HSE predicts that interstitial Zn in zinc-blende GaP (space group F-43m) (in the lowest form on its migration path) (remark: not checked against measurements) has an isotropic elastic dipole in charge state +2 with the Fermi level at the VBM (positive for lattice expansion) of 9.4 eV.
GGA-PBEsol gives interstitial Ga in zinc-blende InP (space group F-43m) (in the lowest form on its migration path) (remark: the same calculation in r2SCAN missed its lab check) an isotropic elastic dipole in charge state +1 with the Fermi level at the VBM (positive for lattice expansion) of 8.9 eV.
r²SCAN predicts that substitutional iron on the zinc site in sphalerite ZnSe (global-minimum configuration found for each charge state) (remark: not checked against measurements) has an isotropic elastic dipole in charge state +1 with the Fermi level at the VBM (positive for lattice expansion) of 1.4 eV.
HSE gives As on Te's site in zinc-blende CdTe (space group F-43m) (in its lowest form at each charge) (remark: not checked against measurements) an isotropic elastic dipole in charge state -1 with the Fermi level at the VBM (positive for lattice expansion) of -3.9 eV.